Calculated properties

With rVV10, we obtain for C18H10F3NO6S4 (P-1) (pressure: 3 GPa) (remark: doubtful) a hole mass (harmonic mean over directions) of 2.411 m_e.

With r²SCAN, we obtain for Y4Pb3Si5 (C2) a computed band gap of 0.00 eV.

Calculations on HfPtS3Te (P3m1) (+3% [0001] uniaxial strain) with MN15-L yield a computed band gap of 0.53 eV.

Calculations on MnC4N6 (P42/mnm) with SCAN+rVV10 (remark: not the ground state; doubtful) yield a hole mass (harmonic mean over directions) of 5.921 m_e.

With r²SCAN, we obtain for Rb2HfClBr5 (I4mm) a volume of 33.5 Å³ per atom.

Calculations on W4Cr9 (R-3m) (under biaxial strain of -0.8% in the (0001) plane) with SG4 yield a density of states within about 0.4 eV of the Fermi level of 1.111 states/eV per atom.

With r²SCAN, we obtain for LuCu6Se8 (Fm-3m) a density of states within about 0.4 eV of the Fermi level of 0.328 states/eV per atom, a shear modulus (Hill average) of 13.34 GPa, a Young's modulus (Hill average) of 37.21 GPa, an elastic constant C11 of 81.26 GPa, an elastic constant C12 of 47.87 GPa and an elastic constant C44 of 11.47 GPa.

With HSE06+BSE, we obtain for PbHOBr (P63mc) a refractive index at 589 nm with excitons of 2.524.

Calculations on InSbS4 (P-1) with GGA-PBEsol yield a formation energy of -0.28 eV per atom.

Calculations on CsKZn2P2 (P-3m1) (on the lattice of CsKZn2As2) with r²SCAN yield an elastic constant C33 of 46.02 GPa, an elastic constant C44 of 15.76 GPa, a Poisson's ratio (Hill average) of 0.156, a longitudinal speed of sound in a polycrystal of 4.061 km/s, a transverse speed of sound in a polycrystal of 2.594 km/s and an elastic Debye temperature of 278.2 K.

With PET-MAD-S 1.6 (machine-learned potential), we obtain for CsIF2 (R-3m) a volume of 33.1 Å³ per atom.

Calculations on Ba2ZrS2Te2 (I4/mmm) with HSE yield a computed smallest direct gap of 0.606 eV.

Calculations on MoRu8 (I4/mmm) with HISS yield a computed band gap of 0.00 eV.

Calculations on Lu2Pt2O7 (Fd-3m) with r²SCAN yield a hole mass (harmonic mean over directions) of 1.416 m_e and a median energy of the optical transitions of 5.770 eV.

Calculations on 1T-NbS2 (P-3m1) (at 1.5 GPa) with HSE06+D3(BJ) yield a density of states within about 0.2 eV of the Fermi level of 0.411 states/eV per atom and a mean Fermi velocity of 6.185 10⁵ m/s.

With rev-vdW-DF2, we obtain for MgMnCl4 (P2/m) a shear modulus (Hill average) of 12.97 GPa, a Young's modulus (Hill average) of 33.01 GPa, a largest spin moment on one atom of 4.424 μB and a Poisson's ratio (Hill average) of 0.272.